[PBEsol] BaLaFeNbO6 (I-4, no. 82): average DOS within approximately ±0.2 eV of the Fermi level = 0.343 states/eV per atom, spin polarisation near the Fermi level = -100 %, largest single-site spin moment (m_max) = 3.583 μB
[PBEsol] AuNi4In (Cmmm): bulk modulus K = 184 GPa